## SnZrTe (P4/nmm)
the bands' velocities (r2SCAN, with PBEsol's spin-orbit correction) results
plasma frequency (r2SCAN, with any SOC correction): 1.91 eV

## FeHfSi (Pnma)
r2SCAN results
E$_{f}$: -0.69 eV atom⁻¹